{"compound": "intermetallic Co3NiAl3 (11-20) surface", "space_group": "#160", "system": "5.3 Å thick layer", "method": "PBEsol", "density of states within about 0.2 eV of the Fermi level [states/eV per atom]": 1.199, "spin polarisation near the Fermi level [%]": -59.45, "largest spin moment on one atom [μB]": 1.581}